Calculated properties

1. Sn3GeO8 (P-4m2), +2% biaxial strain in the (110) plane: DFT-r2SCAN E_strain 6.563 meV per atom, direction-averaged in-plane stress σip (positive for tension) 4.074 GPa